Calculated properties

| compound | symmetry | theory | volume [Å³/atom] |
|---|---|---|---|
| Fe3Ni6Ir intermetallic | P2_1/m, no. 11 | r2SCAN meta-GGA | 11.4 |